Pt2Bi3 [R-3c]
functional: r2SCAN+rVV10
NN Pt–Bi separation: 2.74 Å

La2Ir4SnAs3 [P-4m2]
functional: r2SCAN
NN Ir–As separation: 2.41 Å
NN Ir–Sn separation: 2.61 Å
NN La–As separation: 3.23 Å

Sc3AuZn2 [P-3m1]
functional: r2SCAN
NN Sc–Zn separation: 2.83 Å
NN Sc–Au separation: 2.90 Å

PtAgAu [C2/m]
functional: r2SCAN
distance between nearest platinum atoms: 2.78 Å
distance between nearest silver atoms: 2.81 Å
NN Pt–Au separation: 2.81 Å

SrRhAl6 [P4/mmm]
functional: r2SCAN
NN Rh–Al separation: 2.54 Å
distance between nearest aluminum atoms: 2.58 Å
NN Sr–Al separation: 3.30 Å

HfFeCoIn [F-43m]
functional: r2SCAN
NN Fe–In separation: 2.72 Å
NN Hf–Co separation: 2.72 Å
NN Hf–Fe separation: 2.72 Å

Na3Ca3OsO8 [R-3m]
functional: r2SCAN
NN Os–O separation: 1.90 Å
NN Ca–O separation: 2.27 Å
NN Na–O separation: 2.43 Å

ScMn3Ge2 [P63/mmc]
functional: r2SCAN
NN Mn–Ge separation: 2.49 Å
distance between nearest manganese atoms: 2.64 Å
NN Sc–Ge separation: 2.89 Å

K2MgPd3F12 [C2/m]
functional: r2SCAN
NN Pd–F separation: 1.93 Å
NN Mg–F separation: 1.96 Å
NN K–F separation: 2.81 Å

NbInSb [Fddd]
functional: r2SCAN
distance between nearest niobium atoms: 2.83 Å
NN Nb–Sb separation: 2.92 Å
NN Nb–In separation: 2.93 Å

Na3ReO4(OH)2 [P21/m]
functional: r2SCAN
NN O–H separation: 0.97 Å
NN Re–O separation: 1.77 Å
NN Na–O separation: 2.25 Å

EuAl2Si2 [P-3m1]
functional: r2SCAN
NN Al–Si separation: 2.52 Å
NN Eu–Si separation: 3.07 Å

Fr3Fe2Br8 [Cm]
functional: r2SCAN+U+rVV10
NN Fe–Br separation: 2.34 Å
NN Fr–Br separation: 3.59 Å

ZrFe2SiP [I4mm]
functional: r2SCAN
NN Fe–P separation: 2.17 Å
NN Fe–Si separation: 2.23 Å
NN Zr–Si separation: 2.91 Å

TiTa3Nb4 [P4/mmm]
functional: r2SCAN
NN Ta–Nb separation: 2.85 Å
NN Ti–Nb separation: 2.86 Å

Na2PbNiF6 [C2/m]
functional: r2SCAN+U
NN Ni–F separation: 1.99 Å
NN Na–F separation: 2.27 Å
NN Pb–F separation: 2.41 Å